crystal	symmetry	system	functional	remark	¹²¹Sb HFC tensor principal value closest to zero [MHz]	antimony-121 hyperfine interaction tensor eigenvalue of second-largest magnitude [MHz]	largest-magnitude principal value of the ¹²¹Sb hyperfine tensor [MHz]
diamond cubic Si	Fd-3m	C on Si's site next to Sb on Si's site, charge 0, spin 1/2, about C3v symmetry, nucleus: Sb with 3 Si at 2.57 to 2.58 Å and 1 C at 2.58 Å, part of the defect, 2.58 Å from the atom with the most spin	HSE	the isotropic part lacks core polarization	2894	2894	3024